compound, system, functional, remark, result
the reaction NH3* + Cl* → NH2* + HCl* on Si/Ti-terminated Ti5Si3(0001), -, rev-vdW-DF2, the program warned about an electronic state, "breaking N-H bond distance at the TS 2.08 Å; d_TS(H-Cl), forming bond 1.31 Å; magnitude of the TS imaginary frequency with the slab atoms held fixed 405 cm^-1; q_Bader(ads) at the TS -0.71 e; ΔE_ZPE‡ for the forward reaction -0.20 eV"
"elementary step HN(CH3)2* → N(CH3)2* + H* on the Al/Cu-terminated η2-CuAl(001) surface, with cell axes ordered b < c < a", -, rev-vdW-DF2, -, breaking N-H bond distance at the TS 1.57 Å; magnitude of the TS imaginary frequency with the slab atoms held fixed 1065 cm^-1; q_Bader(ads) at the TS -0.94 e; ΔE_ZPE‡ for the forward reaction -0.25 eV
formation of NH2* and HF* from NH3* and F* on the silicon-terminated HfSi(210) surface (indexed with b < c < a), -, rev-vdW-DF2, -, "breaking N-H bond distance at the TS 2.08 Å; d_TS(H-F), forming bond 0.98 Å; magnitude of the TS imaginary frequency with the slab atoms held fixed 185 cm^-1; q_Bader(ads) at the TS -0.71 e; ΔE_ZPE‡ for the forward reaction -0.09 eV"
reaction Hf(NH2)Cp2* → HfCp2(NH)* + H* on Hf/N-terminated HfN(100), -, rev-vdW-DF2, -, breaking N-H bond distance at the TS 1.47 Å; magnitude of the TS imaginary frequency with the slab atoms held fixed 1368 cm^-1; q_Bader(ads) at the TS -1.12 e; ΔE_ZPE‡ for the forward reaction -0.16 eV
CNH(a) → CN(a) + H(a) on RuAl(110)-Al/Ru, -, rev-vdW-DF2, -, breaking N-H bond distance at the TS 1.47 Å; magnitude of the TS imaginary frequency with the slab atoms held fixed 983 cm^-1; q_Bader(ads) at the TS -0.64 e; ΔE_ZPE‡ for the forward reaction -0.13 eV
the reaction (CH3)3CNH2* → (CH3)3CNH* + H* on Mo(110) precovered with 5.3 Br per nm², 1.12 nm² cell, rev-vdW-DF2, "the layer rearranges into a higher form than its reference, and a lower one may exist", breaking N-H bond distance at the TS 1.48 Å; magnitude of the TS imaginary frequency with the slab atoms held fixed 1265 cm^-1; q_Bader(ads) at the TS -0.34 e; ΔE_ZPE‡ for the forward reaction -0.24 eV